Calculated properties

With r²SCAN, we obtain for MoS2:Nb (N_Nb = 10^20.3 cm⁻³, T_growth = 700 °C, anion share = 0.85) (remark: in holes, at the solubility limit) a common logarithm of the doping limit per cubic centimetre of 20.63.
With the study of a defect (r²SCAN, against HSE06's band edges), we obtain for beryllium on the aluminum site in ordered AlAs0.8P0.2 in Cmc21, no. 36 a defect formation energy at mid-gap under the most favorable growth conditions of -0.05 eV.
With DFT (r2SCAN), we obtain for Sr3LaRhO6 in R-3c, no. 167 a mean atomic volume of 15 Å³ per atom.
With DFT (r2SCAN), we obtain for Pd4P in P-421c, no. 114 an enthalpy of formation of -0.4 eV/atom.